Computed values

Compound; Space group; Case; Functional; Median free path (heat carriers) [nm]; Median speed (heat carriers) [km/s]; Median lifetime (heat carriers) [ps]
tantalum triselenide (TaSe3); P2_1/m; 600 K; r2SCAN+rVV10; 28; 1.8; 15
LaRhTeO6; P-31c; at 600 K; DFT-r2SCAN; 12; 2.5; 4.9